Q: What does GFN1-xTB (tight binding) give for CGe₇ (P-43m)?
A: The theoretical Vickers hardness (H_v, empirical model) is 5.468 GPa, the polycrystalline longitudinal sound velocity is 5.098 km/s, the polycrystalline shear wave velocity is 2.670 km/s and the Debye temperature Θ_D from the average sound velocity is 320.9 K.